Calculated properties

compound, case, functional, remark, segregation energy from a substitutional site in bulk Mo (negative if bound) (most stable site) [eV]
Cu at the Σ3 (111)[1-10] symmetric tilt grain boundary in bcc Mo, one solute atom per 0.69 nm², PBEsol, the same calculation in r2SCAN missed its lab check, -0.98